Computed values

tetragonal LaOsGe3 (lanthanum osmium germanide) (space group I4mm) by isotropic Eliashberg theory in r2SCAN -> r2SCAN-based critical temperature within the isotropic Migdal–Eliashberg formalism 0.2 K
orthorhombic lithium metaborate (LiBO2) (space group Pca21) by r²SCAN -> magnetic moment 0.0 μ_B/atom
monoclinic ScWB4 (scandium tungsten boride) (space group P2/m) by r²SCAN -> calculated energy band gap 0.0 eV
tetragonal Lu-Zr-Hg-In compound LuZrHgIn5 (space group P4/mmm) by r²SCAN -> calculated density 9.48 g/cm3, formation energy with respect to competing phases 19 meV per atom, cohesion energy 3.15 eV/atom, electronic DOS g(E_F) 0.48 per eV per atom
tetragonal Ge2HgIn2Mg2P8Sn (space group P-4) by r²SCAN -> E_form -0.3 eV/atom
monoclinic Ag2GeHgS2Te2 (space group C2) by HSE06 -> calculated energy band gap 0.9 eV
monoclinic F5ISr (space group Cm) by PBE0 -> calculated energy band gap 5.5 eV
monoclinic HfO2 (space group P21/c) by G₀W₀@r2SCAN -> calculated smallest vertical QP gap minus fundamental QP gap (G₀W₀ without e–h interaction) 0.08 eV
tetragonal K2NiF5 (potassium nickel fluoride) (space group P4/mmm), double counting: following, kelvin: 600 by PBEsol+DMFT at 600 K with no U on the anions, paramagnetic -> calculated paramagnetic-phase band gap from dynamical mean-field theory 0.0 eV, effective mass enhancement from dynamical mean-field theory 2.90, linear specific-heat coefficient γ (DMFT, per f.u.) 9.9 mJ/(mol K²), largest long-time local moment (z component, paramagnetic DMFT) 0.80 μ_B, maximum DMFT instantaneous local moment √⟨m_z²⟩ 1.36 μ_B
hexagonal Sr-Al-Sn compound SrAlSn (space group P63mc) by LDA -> calculated density 4.72 g/cm3, formation energy with respect to competing phases 46 meV per atom, electronic DOS g(E_F) 0.40 per eV per atom
wolframite indium niobate by r²SCAN -> E_form -2.5 eV/atom
rhombohedral GaAl4B6 (gallium aluminum boride) (space group R-3m) by LDA -> modulus of rigidity 80 GPa, Young's modulus (Y) 205 GPa
tetragonal As2Si5Zn (space group P-4m2) by HSE06 -> calculated minimum direct energy gap 0.78 eV, calculated density 3.53 g/cm3, formation energy with respect to competing phases 33 meV per atom
hexagonal CsNdO2 (cesium neodymium oxide) (space group P63/mmc) by r²SCAN -> calculated density 6.34 g/cm3, formation energy with respect to competing phases -66 meV per atom [measured: CsNdO2 (β-RbScO2 type, P-6m2): density 6.28 g/cm³ (powder)]
orthorhombic Sr-Pb compound Sr2Pb (space group Pnma) by HSE06 -> magnetic moment 0.0 μ_B/atom
trigonal Nb2V4O9 (niobium vanadium oxide) (space group P-3c1) by r2SCAN+U with independent particles and r2SCAN+U's gap, at long wavelengths -> long-wavelength birefringence in the independent-particle approximation 0.369, zero-frequency IPA refractive index n(0) 3.43
orthorhombic Cs2CuSTe3V (space group Pca21) by r²SCAN -> calculated density 4.32 g/cm3, formation energy with respect to competing phases 55 meV per atom, cohesion energy 3.32 eV/atom
hexagonal HoNbB4 (holmium niobium boride) (space group P6/mmm) by r²SCAN (remark: 4f levels left out) -> calculated energy band gap 0.0 eV
tetragonal Ru-Pt compound RuPt(001) slab (space group P4/nmm) by r²SCAN -> surface energy per unit area 1.8 J m-2
CrBO3 (space group R-3c) by r²SCAN -> modulus of rigidity 125 GPa, Young's modulus (Y) 314 GPa
monoclinic AlN5P2Zn(010) slab (space group Cm) by r²SCAN -> IP 5.5 eV
orthorhombic HfZrSb (hafnium zirconium antimonide) (space group Pnma) by r²SCAN -> mean atomic volume 22 Å³/atom
triclinic Mo4Al3Ge5 (molybdenum aluminum germanide) (space group P1) by r²SCAN -> mean atomic volume 15 Å³/atom
monoclinic AsAu2SbTe2 (space group P21/c) by HSE06 -> calculated energy band gap 0.6 eV